calcium magnesium nitride (CaMg₂N₂) (P3̄m1, #164) by PBEsol => electron band mass 0.22 m0
cubic SbNa₃ (Fm3̄m, #225) by SCAN => electron band mass 0.10 m0
HfSiO4 (Cmmm) by PBE => electron band mass 0.51 m0
Cr₃FeO₆ (R3, #146) by PBEsol (remark: doubtful) => electron band mass 4.49 m0
molybdenum disulfide (MoS₂), 2D form, -1.2% biaxial strain in its plane by r²SCAN => electron band mass 0.46 m0
PbCdSe₂ (P3m1, #156) by LDA (remark: doubtful) => electron band mass 0.12 m0
GeSi2O6 (C2), +1.2% uniaxial strain along [001] by PBE => electron band mass 0.54 m0
Li₂MnV₃O₈ (R3m, #160), -1.5% uniaxial strain along [0001] by revTPSS => electron band mass 1.79 m0
Cd₃ZnTe₂Se₂ (Cmm2, #35) by PBEsol => electron band mass 0.04 m0
sodium niobate (NaNbO₃) (Amm2, #38), -3% uniaxial strain along [010], other dimensions held by PBEsol => electron band mass 0.45 m0
Ga₂AlN₃ (I4̄m2, #119) by rSCAN => electron band mass 0.23 m0
SnSi₇ (I4̄2m, #121) by PBE => electron band mass 0.27 m0
LiAgCl2 (R-3m), -3% uniaxial strain along [0001], other dimensions held by PBE => electron band mass 0.39 m0
hafnium oxide (HfO₂) (P4₂/nmc, #137), at 8 GPa by LDA => electron band mass 0.81 m0
ScInN2 (P4/mmm), +0.75% uniaxial strain along [001] by PBE => electron band mass 0.09 m0
Ga₃AsP₂O₁₂ (C2, #5), -1.6% biaxial strain in the (001) plane by PBEsol => electron band mass 0.58 m0
BaPt2Se3 (P41212) by LDA => electron band mass 0.95 m0
barium titanate (BaTiO₃) (Amm2, #38), +4.5% uniaxial strain along [100], other dimensions held by PBE => electron band mass 1.02 m0 [experiment: BaTiO3 (P4mm): electron mass 6.5 m_e (n-type)]
CdHgZn₂S₄ (Cm, #8) by TPSS => electron band mass 0.13 m0
beta-tin nitride by PBE (remark: doubtful: the gap is so narrow that the bands may be inverted) => electron band mass 0.08 m0
Sc₂ZnSiO₆ (P2₁/c, #14), +2.25% shear strain between [100] and [010] by LDA => electron band mass 2.10 m0
wurtzite magnesium telluride, +1% biaxial strain in the (0001) plane by PBEsol => electron band mass 0.16 m0
PbAl₂SnO₆ (I4̄2m, #121) by r²SCAN => electron band mass 0.68 m0
In₃GaSe₄ (P3m1, #156) by PBEsol+D3(BJ) (remark: doubtful: the gap is so narrow that the bands may be inverted) => electron band mass 0.06 m0